## CSi6Sn [P3m1]
PET-MAD-S 1.6 (machine-learned potential) results
G_Hill: 47.20 GPa
Young's modulus (Voigt–Reuss–Hill average): 120.2 GPa
stiffness matrix element C11: 134.0 GPa
stiffness matrix element C12: 55.75 GPa
stiffness matrix element C13: 51.23 GPa
stiffness matrix element C33: 228.2 GPa